VPt$_{2}$S$_{2}$Se$_{4}$ (P$\bar{3}$m1, No. 164) (spins ferromagnetic) was studied in DFT-r2SCAN, where its near-Fermi-level density of states (DOS, window half-width ≈ 0.4 eV) equals 0.427 states/eV per atom, its spin polarization near the Fermi level equals 63.12 % and its maximum local spin moment equals 1.619 μ_B.